## Co$_2$Pt$_5$Cu$_2$ [P-3m1]
DFT (r2SCAN) results
remark: the magnetic order is undecided
magnetic moment per atom: 0.00 μB per atom

## Rb$_3$BO$_3$ [P2$_1$/c]
DFT (r2SCAN) results
magnetic moment per atom: 0.00 μB per atom